Simulation summary

With GGA-PBEsol, we obtain for a Ge substitutional on C in SnAlNb₄C₂ (No. 187) (sublattice concentration 1/8) a substitution energy of 3.63 eV. Calculations on AgYSr₂Se₄ (No. 10) with GGA-PBEsol yield a hole mass (harmonic mean over directions) of 0.449 m_e, a shear modulus (Hill average) of 25.22 GPa, a Young's modulus (Hill average) of 65.75 GPa, a highest zone-centre vibration of the computed cell of 194.9 cm⁻¹, a Poisson's ratio (Hill average) of 0.303 and a longitudinal speed of sound in a polycrystal of 4.056 km/s. With AM05, we obtain for a (101)-oriented CoW₂ surface (No. 140) (slab thickness = 5.5 Å) (remark: doubtful: it includes the strain energy of another functional's geometry) a surface energy of 4.00 J/m2. With r²SCAN, we obtain for a (112̄0)-oriented GaAgTe₂ surface (No. 160) (slab thickness = 8.9 Å) a mean distance to the nearest neighbour of 2.613 Å, a distance between the film's outermost nuclei of 8.096 Å and a shortest distance between two atoms of 2.509 Å. With LDA, we obtain for a neutral Al antisite on the Ag site (next to 5 Ag, 5 Al and 2 Y) in Al₅Ag₇Y (No. 5) (26-atom cell, chemical potentials of the pure elements) (remark: doubtful: it includes the strain energy of another functional's geometry) a formation energy of 0.30 eV. With r²SCAN, we obtain for HfTi₆CN₆ (No. 160) a formation energy of -1.81 eV/atom. With SevenNet-0 (machine-learned potential), we obtain for TiSiO₄ (No. 113) (remark: without LO-TO splitting) a highest zone-center phonon of 852 cm-1. With MACE-MPA-0 (machine-learned potential), we obtain for Al₅Ni₂Co₂Ru (No. 8) a shear modulus (Hill average) of 84.79 GPa, a Young's modulus (Hill average) of 220.1 GPa, a Poisson's ratio (Hill average) of 0.298, a longitudinal speed of sound in a polycrystal of 6.780 km/s, a transverse speed of sound in a polycrystal of 3.639 km/s and an elastic Debye temperature of 525.2 K.